## amorphous SiO2 slab with an areal density of 4.1 OH per nm², etch step (*O)3Si(OH) + HF(g) + MeOH(g) → (*O)3SiF + CH3OH(g) + H2O(g) (HF replacing OH, with MeOH as the proton's relay), Si site with initial Si–O bond lengths of 1.59, 1.61, 1.64 and 1.65 Å, cell area 1.45 nm²
ωB97M-V//r2SCAN+rVV10 results
remark: r2SCAN+rVV10 missed its lab check on barriers; a better way to the gas may need less; one patch of a glass that a learned potential made; one site of one small amorphous model; the surface is metastable, as it has a lower form
largest cumulative energy rise from any state to a later one on the reaction and desorption pathway: 1.22 eV

## Cl-terminated Si(001)-(2×1) under −3.0% biaxial strain, reaction SiH4(g) + Cl* → H* + SiH3Cl(g) (exchange with a surface group; the two bonds swap partners) at a surface Si atom, 2.22 nm² surface cell
HSE06-D3(BJ)//r2SCAN+rVV10 results
remark: not checked against measurements; includes a rearrangement after desorption
max(E_j − E_i) over all states i and later states j of the reaction path, including the desorbed state: 1.61 eV

## inward migration of H at the Si-terminated t-MoSi2(112) surface, 8 H adatoms per cell (9.7 per nm²), the least tightly bound one going from its lowest-energy adsorbed state to its lowest-energy absorbed state up to 2.15 Å deep, the rest staying on the surface
RPBE on rescaled rev-vdW-DF2 geometries results
remark: not checked against measurements
zero-point-exclusive overall barrier height: 1.48 eV

## out-diffusion of sulfur at the (111) face of rhodium, sulfur at 1.8 atoms/nm², resurfacing from the most favorable site at most 2.15 Å deep to the most favorable surface site
rev-vdW-DF2 results
remark: not checked against measurements; a host atom moved far off its site; the saddle leads to a state with a displaced host atom
zero-point-exclusive overall barrier height: 0.19 eV
ZPE correction to the activation energy: -0.02 eV
pre-exponential factor at 300 °C: 6e+12 s⁻¹

## H-passivated Si(001)-2×1, except at the reaction site, with a single subsurface Sb atom just below that site, reaction Cl* + H* → HCl(g) (recombinative desorption) at neighbouring atoms of two dimers in one row (Si-Cl and Si-H), 2.36 nm² surface cell
r2SCAN+rVV10 results
remark: this method missed its lab check on barriers; its electronic state is in doubt
max(E_j − E_i) over all states i and later states j of the reaction path, including the desorbed state: 2.09 eV

## diffusion of subsurface C toward the Al/Co-terminated CoAl(110) surface, carbon at 1.5 atoms/nm², resurfacing from the most favorable site at most 2.15 Å deep to the most favorable surface site
RPBE on rescaled rev-vdW-DF2 geometries results
remark: not checked against measurements
zero-point-exclusive overall barrier height: 0.53 eV

## outward diffusion of O at the ferromagnetic Co(0001) surface, 2.1 O atoms/nm², from its most stable site up to 2.15 Å deep to that on the surface
rev-vdW-DF2 results
zero-point-exclusive overall barrier height: 0.04 eV
ZPE correction to the activation energy: -0.01 eV
pre-exponential factor at 300 °C: 5.9e+12 s⁻¹

## inward diffusive transport of F at the mixed Al–Rh termination of RhAl(110), 1.3 F atoms/nm², from its most stable site on the surface to that 2.15 to 4.3 Å deep
RPBE on rescaled rev-vdW-DF2 geometries results
remark: not checked against measurements; has an imaginary mode, so a lower structure may lie near
zero-point-exclusive overall barrier height: 5.04 eV